Computed values

We ran r2SCAN meta-GGA on Mn2RuN [R3m] and found that its field gradient Vzz (Ru) is 3.20 ×10²¹ V/m², its field gradient's asymmetry (Ru) is 0.85, its quadrupole coupling size (Ru) is 35.6 MHz, its highest NQR line (Ru) is 9.65 MHz, its field gradient Vzz (N) is -0.82 ×10²¹ V/m² and its field gradient's asymmetry (N) is 0.44.
We ran r2SCAN+rVV10 on monoclinic Tl2PdI2Br4 [C2/m] and found that its field gradient Vzz (Tl) is 5.06 ×10²¹ V/m², its field gradient's asymmetry (Tl) is 0.36, its field gradient Vzz (I) is 70.3 ×10²¹ V/m², its field gradient's asymmetry (I) is 0.08, its quadrupole coupling size (I) is 1169 MHz and its highest NQR line (I) is 350 MHz.
We ran r2SCAN meta-GGA on YbCr2Al20 [Fd-3m] and found that its field gradient Vzz (Yb) is 0.00 ×10²¹ V/m², its field gradient Vzz (Cr) is -2.03 ×10²¹ V/m², its field gradient's asymmetry (Cr) is 0.00, its quadrupole coupling size (Cr) is 7.35 MHz and its highest NQR line (Cr) is 3.67 MHz.
When CsK2GaSb2 [Ibam] is calculated with r2SCAN+rVV10, the field gradient Vzz (Cs) is -14.9 ×10²¹ V/m², the field gradient's asymmetry (Cs) is 0.05, the quadrupole coupling size (Cs) is 1.24 MHz, the highest NQR line (Cs) is 0.266 MHz, the field gradient Vzz (K) is -2.65 ×10²¹ V/m² and the field gradient's asymmetry (K) is 0.23.
When monoclinic PbTiSiO5 [C2/c] is calculated with r2SCAN meta-GGA, the field gradient Vzz (Si) is 0.62 ×10²¹ V/m² and the field gradient's asymmetry (Si) is 0.73.
We ran r2SCAN meta-GGA on tetragonal Ca5Pd2Sb [I4/mcm] and found that its field gradient Vzz (Pd) is -5.85 ×10²¹ V/m², its field gradient's asymmetry (Pd) is 0.69, its quadrupole coupling size (Pd) is 93.3 MHz, its highest NQR line (Pd) is 26.0 MHz, its field gradient Vzz (Sb) is 2.76 ×10²¹ V/m² and its field gradient's asymmetry (Sb) is 0.00.
When monoclinic BaP3 [C2/m] is calculated with r2SCAN+rVV10, the field gradient Vzz (Ba) is -2.34 ×10²¹ V/m², the field gradient's asymmetry (Ba) is 0.29, the quadrupole coupling size (Ba) is 13.4 MHz and the highest NQR line (Ba) is 6.78 MHz.
We ran r2SCAN meta-GGA on Ag3PdF8 [R-3m] and found that its field gradient Vzz (Ag) is 2.59 ×10²¹ V/m² and its field gradient's asymmetry (Ag) is 0.55.
When monoclinic Cs2Mg3F8 [C2/m] is calculated with r2SCAN meta-GGA, the field gradient Vzz (Cs) is -18.6 ×10²¹ V/m², the field gradient's asymmetry (Cs) is 0.29, the quadrupole coupling size (Cs) is 1.54 MHz and the highest NQR line (Cs) is 0.327 MHz.
When orthorhombic Zr12In3Sb [Pmmm] is calculated with r2SCAN meta-GGA, the field gradient Vzz (Sb) is 0.86 ×10²¹ V/m², the field gradient's asymmetry (Sb) is 0.45, the quadrupole coupling size (Sb) is 11.3 MHz and the highest NQR line (Sb) is 3.26 MHz.
We ran r2SCAN meta-GGA on hexagonal Hf3Zr3NiBi2 [P-62m] and found that its field gradient Vzz (Hf) is -10.1 ×10²¹ V/m², its field gradient's asymmetry (Hf) is 0.25, its quadrupole coupling size (Hf) is 822 MHz, its highest NQR line (Hf) is 175 MHz, its field gradient Vzz (Zr) is 6.48 ×10²¹ V/m² and its field gradient's asymmetry (Zr) is 0.82.
We ran r2SCAN meta-GGA on Mo2Fe3Ge [R-3m] and found that its field gradient Vzz (Ge) is -5.26 ×10²¹ V/m², its field gradient's asymmetry (Ge) is 0.00, its quadrupole coupling size (Ge) is 24.9 MHz and its highest NQR line (Ge) is 4.16 MHz.